* wurtzite GaN (P63mc), interstitial O, neutral: HSE06 d$_{NN}$(O–N) 1.44 Å, O–N stretching force constant for the nearest N atom 28.0 eV/Å², d$_{NN}$(O–Ga) 1.81 Å, O–Ga stretching force constant for the nearest Ga atom 15.9 eV/Å², 2nd shortest O-Ga interatomic distance around O 1.95 Å, k$_{stretch}$(O–Ga) for the 2nd closest Ga atom to O 7.1 eV/Å²